Calculated properties

Q: What does r2SCANh give for Si substituting for N (site 3 of 3) in Ca2LaTaN4 (Pmn21) (1 in 16)?
A: The theoretical largest energy gap near the Fermi level is 1.252 eV, the theoretical E_gap (HOMO-LUMO) is 1.023 eV, the net spin magnetization integrated over the cell is 1 Bohr magnetons and the maximum atom-resolved spin moment is 0.298 Bohr magnetons.

Q: What does DFT (r2SCAN) give for ordered Ga0.7Al0.3 (No. 2)?
A: The density of electronic states g(E) within roughly 0.4 eV on either side of the Fermi level is 0.366 states/eV per atom.

Q: What does r2SCAN+D3(BJ)-ATM give for the (100) facet of ordered In0.8Ga0.2P (No. 82) (slab thickness = 13.7 Å) (remark: doubtful: it includes the strain energy of another functional's geometry)?
A: The surface energy per unit area is 1.19 J m-2.

Q: What does hybrid DFT (HSE06) give for a Se-for-Te substitution (Se(Te)) in CsTe (No. 55) (site fraction 1/16)?
A: The substitution energy is -0.07 eV.

Q: What does BLYP give for a Zn-for-Ge substitution (Zn(Ge)) in CaGePtSi2 (No. 107) (site fraction 1/9) (remark: doubtful: it includes the strain energy of another functional's geometry)?
A: The substitution energy is -0.02 eV.

Task: estimate the SevenNet-l3i5 (machine-learned potential) result for CoNi4Pd2 (No. 160).
Answer: lowest optical phonon frequency at Γ (imaginary shown as negative) 53.98 cm^-1

Task: estimate the AM05 result for a Co-for-Hg substitution (Co(Hg)) in zinc-blende HgS (site fraction 1/16).
Answer: theoretical E_gap (HOMO-LUMO) 0.000 eV

Task: estimate the hybrid DFT (HSE06) result for the (100) facet of AlAs3BGa (No. 44) (slab thickness = 7.5 Å).
Answer: theoretical energy gap 0.77 eV